- amorphous indium gallium zinc oxide with an atomic ratio of In:Ga:Zn = 1:3:2, In atom (neighbours O at 2.04, 2.15, 2.18, 2.20, 2.24 and 2.36 Å; nearest metal Ga at 2.92 Å; 3.67 Å from the defect) at an O vacancy (charge +1; the missing O was bonded to 3 Ga; nearest metals Ga at 2.1 Å, Ga at 2.5 Å, Ga at 2.6 Å, Zn at 2.7 Å and Ga at 3.5 Å): HSE06 on r2SCAN geometries (remark: not checked against measurements; a learned potential made the glass; this method's Ga and In couplings were 30 to 70% too small in two measured radicals; the isotropic part lacks core polarization; this form is never the stable one in HSE06) a_iso(¹¹⁵In) 55.6 MHz, principal value of A(¹¹⁵In) with the smallest magnitude 53.3 MHz, ¹¹⁵In A-tensor principal value (middle by absolute value) 53.5 MHz, A_max(¹¹⁵In) (hyperfine principal value of largest magnitude) 59.9 MHz
- amorphous indium gallium zinc oxide with an atomic ratio of In:Ga:Zn = 4:1:1, In atom (neighbours O at 2.02, 2.04, 2.08 and 2.12 Å; nearest metal In at 3.31 Å; 2.71 Å from the defect) at an O vacancy (charge +1; the missing O was bonded to 2 In, 1 Ga and 1 Zn; nearest metals Zn at 1.9 Å, Ga at 2.0 Å, In at 2.5 Å, In at 2.7 Å and Ga at 3.2 Å): LAK on r2SCAN geometries (remark: not checked against measurements; a learned potential made the glass; the structure isn't a minimum in HSE06; the isotropic part lacks core polarization; this form is never the stable one in HSE06) a_iso(¹¹⁵In) -31.6 MHz, principal value of A(¹¹⁵In) with the smallest magnitude -30.4 MHz, ¹¹⁵In A-tensor principal value (middle by absolute value) -30.8 MHz, A_max(¹¹⁵In) (hyperfine principal value of largest magnitude) -33.5 MHz
- amorphous In2O3, In atom (neighbours O at 2.01, 2.10, 2.12 and 2.65 Å; nearest metal In at 3.09 Å; 2.46 Å from the defect) with the most spin in its sphere at an O vacancy holding one H (charge 0; as H on metal; the missing O was bonded to 4 In; nearest metals In at 2.4 Å, In at 2.5 Å, In at 2.5 Å, In at 2.5 Å and In at 2.6 Å): HSE06 on r2SCAN geometries (remark: not checked against measurements; a learned potential made the glass; it may ionize in a larger cell; this method's Ga and In couplings were 30 to 70% too small in two measured radicals; the isotropic part lacks core polarization; this form is never the stable one in HSE06) a_iso(¹¹⁵In) 3496 MHz, principal value of A(¹¹⁵In) with the smallest magnitude 3409 MHz, ¹¹⁵In A-tensor principal value (middle by absolute value) 3413 MHz, A_max(¹¹⁵In) (hyperfine principal value of largest magnitude) 3665 MHz
- amorphous indium gallium zinc oxide with an atomic ratio of In:Ga:Zn = 1:3:6, In atom (neighbours O at 2.06, 2.11, 2.16, 2.17 and 2.33 Å; nearest metal Ga at 3.11 Å; 4.69 Å from the defect) at an O vacancy holding one H (charge 0; as H on metal; the missing O was bonded to 2 Ga and 2 Zn; nearest metals Zn at 2.0 Å, Zn at 2.1 Å, Ga at 2.1 Å, Ga at 2.3 Å and Zn at 3.1 Å): r²SCAN (remark: not checked against measurements; a learned potential made the glass; this method's Ga and In couplings were 30 to 70% too small in two measured radicals; the isotropic part lacks core polarization; this form is never the stable one in HSE06) a_iso(¹¹⁵In) 108 MHz, principal value of A(¹¹⁵In) with the smallest magnitude 104 MHz, ¹¹⁵In A-tensor principal value (middle by absolute value) 104 MHz, A_max(¹¹⁵In) (hyperfine principal value of largest magnitude) 115 MHz
- amorphous In-Zn oxide (In:Zn = 2:1), In atom (neighbours O at 2.09, 2.13 and 2.15 Å; H at 2.02 Å; nearest metal Zn at 2.96 Å; 1.73 Å from the defect) with the most spin in its sphere at an O vacancy with one H 2.7 Å away (charge 0; as H on metal; the missing O was bonded to 3 In; the metals nearest to the vacant site are In at 1.7 Å, Zn at 2.4 Å, In at 2.5 Å, Zn at 2.5 Å and Zn at 3.2 Å): LAK on r2SCAN geometries (remark: not checked against measurements; a learned potential made the glass; the structure isn't a minimum in HSE06; it may ionize in a larger cell; the isotropic part lacks core polarization; this form is never the stable one in HSE06) a_iso(¹¹⁵In) 3583 MHz, principal value of A(¹¹⁵In) with the smallest magnitude 3464 MHz, ¹¹⁵In A-tensor principal value (middle by absolute value) 3472 MHz, A_max(¹¹⁵In) (hyperfine principal value of largest magnitude) 3813 MHz
- amorphous InGaZnO4 of low density (4.75 g/cm³), In atom (neighbours O at 2.08, 2.09, 2.10, 2.20 and 2.27 Å; nearest metal Zn at 3.04 Å; 4.8 Å from the defect) at an O vacancy holding one H (charge 0; as H on metal; the missing O was bonded to 2 In and 1 Ga; nearest metals Ga at 1.8 Å, In at 2.3 Å, Zn at 2.9 Å, In at 3.0 Å and Ga at 3.1 Å): HSE06 on r2SCAN geometries (remark: not checked against measurements; a learned potential made the glass; this method's Ga and In couplings were 30 to 70% too small in two measured radicals; the isotropic part lacks core polarization; this form is never the stable one in HSE06) a_iso(¹¹⁵In) 181 MHz, principal value of A(¹¹⁵In) with the smallest magnitude 177 MHz, ¹¹⁵In A-tensor principal value (middle by absolute value) 177 MHz, A_max(¹¹⁵In) (hyperfine principal value of largest magnitude) 189 MHz
- In-Ga-O in the amorphous phase (In:Ga at. ratio 1:2), In atom (neighbours O at 2.02, 2.10, 2.10 and 2.55 Å; H at 1.84 Å; nearest metal Ga at 2.99 Å; 1.84 Å from the defect) at an O vacancy holding one H (charge 0; as H on metal; the missing O was bonded to 2 In and 2 Ga; nearest metals Ga at 1.8 Å, In at 2.0 Å, In at 2.3 Å, Ga at 2.5 Å and Ga at 3.7 Å): r²SCAN (remark: not checked against measurements; a learned potential made the glass; it may ionize in a larger cell; this method's Ga and In couplings were 30 to 70% too small in two measured radicals; the isotropic part lacks core polarization; this form is never the stable one in HSE06) a_iso(¹¹⁵In) 276 MHz, principal value of A(¹¹⁵In) with the smallest magnitude 254 MHz, ¹¹⁵In A-tensor principal value (middle by absolute value) 257 MHz, A_max(¹¹⁵In) (hyperfine principal value of largest magnitude) 317 MHz
- amorphous indium gallium zinc oxide with an atomic ratio of In:Ga:Zn = 1:4:1, In atom (neighbours O at 2.08, 2.12, 2.29 and 2.33 Å; nearest metal Ga at 3.09 Å; 3.02 Å from the defect) with the most spin in its sphere at an O vacancy holding one H (charge 0; as H on metal; the missing O was bonded to 1 In and 2 Ga; nearest metals Ga at 1.7 Å, Ga at 2.1 Å, In at 3.0 Å, Ga at 3.2 Å and Ga at 3.3 Å): HSE06 on r2SCAN geometries (remark: not checked against measurements; a learned potential made the glass; it may ionize in a larger cell; this method's Ga and In couplings were 30 to 70% too small in two measured radicals; the isotropic part lacks core polarization; this form is never the stable one in HSE06) a_iso(¹¹⁵In) 7671 MHz, principal value of A(¹¹⁵In) with the smallest magnitude 7587 MHz, ¹¹⁵In A-tensor principal value (middle by absolute value) 7593 MHz, A_max(¹¹⁵In) (hyperfine principal value of largest magnitude) 7833 MHz
- amorphous In-Ga-Zn oxide (In:Ga:Zn = 1:1:2), In atom (neighbours O at 2.11, 2.16 and 2.18 Å; H at 2.05 Å; nearest metal Zn at 2.78 Å; 1.63 Å from the defect) with the most spin in its sphere at an O vacancy holding one H (charge 0; as H on metal; the missing O was bonded to 1 In, 1 Ga and 2 Zn; nearest metals In at 1.6 Å, Zn at 2.3 Å, Zn at 2.4 Å, Ga at 2.4 Å and Ga at 3.5 Å): r²SCAN (remark: not checked against measurements; a learned potential made the glass; this method's Ga and In couplings were 30 to 70% too small in two measured radicals; the isotropic part lacks core polarization; this form is never the stable one in HSE06) a_iso(¹¹⁵In) 3788 MHz, principal value of A(¹¹⁵In) with the smallest magnitude 3715 MHz, ¹¹⁵In A-tensor principal value (middle by absolute value) 3724 MHz, A_max(¹¹⁵In) (hyperfine principal value of largest magnitude) 3926 MHz
- amorphous indium gallium zinc oxide with an atomic ratio of In:Ga:Zn = 5:1:6, In atom (neighbours O at 2.00, 2.06, 2.08 and 2.09 Å; nearest metal Zn at 3.03 Å; 2.82 Å from the defect) at an O vacancy with one H 3.5 Å away (charge 0; as H on metal; the missing O was bonded to 3 In; the metals nearest to the vacant site are In at 2.0 Å, In at 2.3 Å, In at 2.5 Å, In at 2.8 Å and Zn at 3.4 Å): HSE06 on r2SCAN geometries (remark: not checked against measurements; a learned potential made the glass; it may ionize in a larger cell; this method's Ga and In couplings were 30 to 70% too small in two measured radicals; the isotropic part lacks core polarization; this form is never the stable one in HSE06) a_iso(¹¹⁵In) 48.4 MHz, principal value of A(¹¹⁵In) with the smallest magnitude 44.3 MHz, ¹¹⁵In A-tensor principal value (middle by absolute value) 45.1 MHz, A_max(¹¹⁵In) (hyperfine principal value of largest magnitude) 55.8 MHz
- amorphous In-Zn oxide (In:Zn = 5:1), In atom (neighbours O at 2.10, 2.12, 2.15, 2.18 and 2.23 Å; nearest metal In at 3.04 Å; 2.2 Å from the defect) at an O vacancy with one H 3.6 Å away (charge 0; as H on metal; the missing O was bonded to 4 In; the metals nearest to the vacant site are In at 2.0 Å, In at 2.2 Å, In at 2.4 Å, In at 2.5 Å and In at 3.5 Å): LAK on r2SCAN geometries (remark: not checked against measurements; a learned potential made the glass; it may ionize in a larger cell; the isotropic part lacks core polarization; this form is never the stable one in HSE06) a_iso(¹¹⁵In) 780 MHz, principal value of A(¹¹⁵In) with the smallest magnitude 738 MHz, ¹¹⁵In A-tensor principal value (middle by absolute value) 739 MHz, A_max(¹¹⁵In) (hyperfine principal value of largest magnitude) 862 MHz
- amorphous indium gallium zinc oxide with an atomic ratio of In:Ga:Zn = 2:3:1, In atom (neighbours O at 2.05, 2.09, 2.13, 2.15 and 2.16 Å; nearest metal Zn at 3.03 Å; 2.49 Å from the defect) at an O vacancy holding one H (charge 0; as H on metal; the missing O was bonded to 1 In and 2 Ga; nearest metals Ga at 1.8 Å, Ga at 2.0 Å, In at 2.5 Å, In at 2.6 Å and Ga at 3.5 Å): LAK on r2SCAN geometries (remark: not checked against measurements; a learned potential made the glass; it may ionize in a larger cell; the isotropic part lacks core polarization; this form is never the stable one in HSE06) a_iso(¹¹⁵In) 128 MHz, principal value of A(¹¹⁵In) with the smallest magnitude 127 MHz, ¹¹⁵In A-tensor principal value (middle by absolute value) 127 MHz, A_max(¹¹⁵In) (hyperfine principal value of largest magnitude) 130 MHz